Calculated properties

Task: estimate the r²SCAN on r²SCAN+rVV10 geometries result for a surface Mo atom (bonded to 10 Mo, and to 2 C and Co of the adsorbate; 0.1 Å below the adsorbate-free surface's top heavy atom; one of 2 alike) beside intact adsorbed dicobalt hexacarbonyl tert-butylacetylene on uncovered (110) face of molybdenum (0.65 nm⁻² coverage) (remark: partly dissociated, with a bond stretched by over 18%).
Answer: initial-state Bader charge of Mo (no core hole) 0.28 e, Bader charge on Mo in the core-hole state, including the charge of the hole -0.19 e and range of initial-state Mo 3d5/2 core-level shifts among like atoms (max − min) 0.13 eV